Q: What does RPBE//rev-vdW-DF2 give for Si-terminated IrSi(011) with an adsorbed C atom (axes b < a < c) (remark: the same calculation in rev-vdW-DF2 missed its lab check)?
A: The formation energy relative to CH₄(g) and H₂(g) is 3.12 eV.

Task: estimate the HSE06 (relaxed in HSE06) result for chlorine substituting for oxygen in amorphous indium gallium oxide with In:Ga = 3:1 (O site, d(O–Ga) = 1.89, 1.98 Å and d(O–In) = 2.15, 2.45 Å in the defect-free cell, E_F = E_CBM, chemical potentials from ½Cl₂ and ½O₂) (remark: a learned potential made the glass; not checked against measurements; one site in one model).
Answer: formation energy of the defect in the +1 charge state 2.14 eV

Task: estimate the optB88-vdW//rev-vdW-DF2 result for CCO on Ru(0001) with 13.8 preadsorbed O atoms per nm² (slab cell with a surface area of 1.02 nm²) (remark: the same calculation in rev-vdW-DF2 missed its lab check on clean surfaces).
Answer: formation energy taking CH₄(g), H₂O(g) and H₂(g) as reference states 4.14 eV and shift in adsorption energy vs. the clean surface (positive if weaker) 1.72 eV

Task: estimate the optB88-vdW//rev-vdW-DF2 result for cyclo-CH₂CH₂CH₂CH₂CH adsorbed on the Si/Ti-terminated Ti₅Si₃(0001) surface (remark: the same calculation in rev-vdW-DF2 missed its lab check; the program warned about an electronic state).
Answer: formation energy relative to CH₄(g) and H₂(g) 2.23 eV

Q: What does r²SCAN+rVV10//rev-vdW-DF2 give for CH₃CH(CH₃)NC(CH₃)N on the (111) surface of copper (remark: the same calculation in rev-vdW-DF2 missed its lab check)?
A: The formation energy taking CH₄(g), NH₃(g) and H₂(g) as reference states is 4.84 eV.

Task: estimate the rev-vdW-DF2 result for atomic Sc adsorbed on Al/Sc-terminated Al3Sc(111) precovered with 13.8 Al per nm² (1.16 nm² cell) (remark: this method missed its lab check on clean surfaces).
Answer: formation energy against Sc(s) 0.71 eV and shift in adsorption energy vs. the clean surface (positive if weaker) 0.28 eV

Task: estimate the optB88-vdW//rev-vdW-DF2 result for the CH₃N(CH)CH₃ adsorbate on the Al/Rh-terminated RhAl(110) facet (remark: the same calculation in rev-vdW-DF2 missed its lab check).
Answer: formation energy taking CH₄(g), NH₃(g) and H₂(g) as reference states 2.70 eV

Task: estimate the optB88-vdW//rev-vdW-DF2 result for adsorbed OSiO on Si-terminated TaSi₂(101̄2) (remark: the same calculation in rev-vdW-DF2 missed its lab check).
Answer: formation energy taking H₂O(g), SiH₄(g) and H₂(g) as reference states -2.71 eV

Task: estimate the RPBE//rev-vdW-DF2 result for SiH₂CH₃/C49-TiSi₂(021) (Si-terminated, a < c < b) (remark: the same calculation in rev-vdW-DF2 missed its lab check).
Answer: formation energy taking CH₄(g), SiH₄(g) and H₂(g) as reference states -0.11 eV

Q: What does rev-vdW-DF2 give for Rh(acac)2 on Rh(111) precovered with 15.9 × 10¹⁴ Si atoms/cm² (1.57 nm² cell, acac: acetylacetonate) (remark: this method missed its lab check on clean surfaces)?
A: The formation energy relative to Rh(s), CH₄(g), H₂O(g) and H₂(g) is 8.20 eV.

Task: estimate the optB88-vdW//rev-vdW-DF2 result for the CCCCC adsorbate on the Al/Ni-terminated NiAl(110) facet (remark: the same calculation in rev-vdW-DF2 missed its lab check).
Answer: formation energy relative to CH₄(g) and H₂(g) 9.70 eV

Q: What does HISS give for an O vacancy that has trapped two H in amorphous In₂O₃ (averaged over sites, E_F = CBM, ½O₂ and ½H₂ references) (remark: a learned potential made the glass; not checked against measurements)?
A: The formation energy of the defect in the +2 charge state is 2.40 eV and the formation energy of the defect in the 0 charge state is 4.04 eV.

Task: estimate the rev-vdW-DF2 result for dmap adsorbed on Ni/Si-terminated NiSi(111) precovered with 7.8 O per nm² (1.16 nm² cell, dmap: 1-dimethylamino-2-propoxide) (remark: this method missed its lab check on clean surfaces; the surface itself rearranges; the layer rearranges into a lower form than its reference; the layer has a lower arrangement that the search missed; the search may have missed a lower arrangement of the layer).
Answer: E_form using CH₄, H₂O, NH₃ and H₂ gases as references 2.55 eV and shift in adsorption energy vs. the clean surface (positive if weaker) 0.16 eV

Task: estimate the HISS result for O_i in a-In-Ga-O (In:Ga = 1:2) (E_F = E_CBM, μ_O = ½E(O₂), peroxide site, bond lengths at q = 0: O(1)–Ga 1.93 Å, O(1)–In 2.58 Å, O(2)–In 2.09 and 2.22 Å) (remark: a learned potential made the glass; not checked against measurements, and a related check on crystals missed; one site in one model).
Answer: formation energy of the defect in the 0 charge state 0.69 eV and formation energy of the defect in the -2 charge state -2.21 eV

Q: What does rev-vdW-DF2 give for adsorbed CH₃N(CH₂)CCH₂ on Si-terminated NiSi₂(111) (remark: this method missed its lab check)?
A: The formation energy taking CH₄(g), NH₃(g) and H₂(g) as reference states is 3.99 eV.

Task: estimate the HSE result for interstitial-type O defect near the boundary of a SiO₂ layer on Si₃N₄ (1.9 Å into the amorphous SiO2 from interface 1, bonded to 2 Si at charge +2, bonded to 2 Si at charge -2, Fermi level at the VBM of amorphous Si3N4, against O2 molecules) (remark: one site in one model; includes a wider rearrangement of the stack; not checked against measurements).
Answer: formation energy, charge state -2 3.78 eV

Q: What does r²SCAN+rVV10//rev-vdW-DF2 give for Al(N(CH3)2)(iPr-amd) adsorbed on Al/Co-terminated CoAl(110) (iPr-amd: N,N'-diisopropylacetamidinate) (remark: the same calculation in rev-vdW-DF2 missed its lab check; the slab's lower magnetic state isn't used)?
A: The formation energy relative to Al(s), CH₄(g), NH₃(g) and H₂(g) is 5.71 eV.

Q: What does rev-vdW-DF2 give for SiH2F adsorbed on Si-terminated MnP-type RhSi(011) (axes b < a < c) (remark: this method missed its lab check; some starts fell apart, so it may be short-lived)?
A: The formation energy taking HF(g), SiH₄(g) and H₂(g) as reference states is -2.33 eV.

Task: estimate the optB88-vdW//rev-vdW-DF2 result for additional H adatom on Mo(110) already carrying 5.3 H atoms/nm² (slab cell with a surface area of 1.12 nm²) (remark: the same calculation in rev-vdW-DF2 missed its lab check on clean surfaces).
Answer: formation energy E_f with respect to gaseous H₂ -0.84 eV and shift in adsorption energy vs. the clean surface (positive if weaker) -0.17 eV

Q: What does optB88-vdW//rev-vdW-DF2 give for CHNH adsorbed on Si-terminated PtSi(011) (axes b < a < c) (remark: the same calculation in rev-vdW-DF2 missed its lab check)?
A: The formation energy taking CH₄(g), NH₃(g) and H₂(g) as reference states is 1.43 eV.

Q: What does rev-vdW-DF2 give for MoCl₂ on Si-terminated tetragonal MoSi₂(112) (remark: this method missed its lab check)?
A: The formation energy referenced to solid Mo and gas-phase HCl and H₂ is -2.74 eV.

Q: What does rev-vdW-DF2 give for the AlHF adsorbate on the Al/Ir-terminated IrAl(110) facet (remark: this method missed its lab check; a bond is so stretched that an adsorbate may be little more than its pieces)?
A: The reaction energy for formation from Al(s) and HF(g) is -3.60 eV.

Q: What does r²SCAN give for O_i in a-In-Zn-O (In:Zn = 1:5) (at a site where it rests at charge 0 as a peroxide ion, with O bonded to In at 2.13 Å, In at 2.44 Å, and O bonded to Zn at 1.97 Å, Zn at 2.07 Å, In at 2.22 Å, Fermi level at the conduction band minimum, against ½O2) (remark: a learned potential made the glass; not checked against measurements, and a related check on crystals missed; one site in one model)?
A: The formation energy of the defect in the 0 charge state is 0.65 eV and the formation energy of the defect in the -2 charge state is -0.97 eV.

Q: What does r²SCAN give for H interstitial close to the Si(111)/Si₃N₄ interface (3.3 Å into the amorphous Si3N4 from interface 1, bonded to 1 N at charge +1, bonded to 1 Si at charge -1, Fermi level at the VBM of Si, against H2 molecules) (remark: one site in one model; not checked against measurements)?
A: The formation energy, charge state +1 is 0.00 eV and the formation energy, charge state -1 is 1.81 eV.